| Compound | Case | Functional | Remark | Bader charge on the reacting Al atom in the transition state [e] | Bader charge on the reacting O atom in the transition state [e] | Bader charge on the reacting Hf atom in the transition state [e] | Bader charge on the reacting N atom in the transition state [e] |
|---|---|---|---|---|---|---|---|
| amorphous Al2O3 bearing 7.2 fluorine atoms per square nanometer | reaction Hf(NEtMe)4 → Hf(NEtMe)3* + NEtMe* (Hf(NEtMe)4 = tetrakis(ethylmethylamido)hafnium), lateral cell area: 2.22 nm² | r2SCAN+rVV10 | one patch of a glass that a learned potential made; the slab has a lower form | 2.55 | -1.59 | 2.53 | -1.46 |